Calculated properties

* Lu2O6ScY (R3), sulfur-on-oxygen substitution (S_O) (site 1 of 2), 1/24 substitution: HSE06 computed largest spacing between adjacent energy levels near the Fermi level 5.331 eV, computed E_gap (HOMO-LUMO) 5.331 eV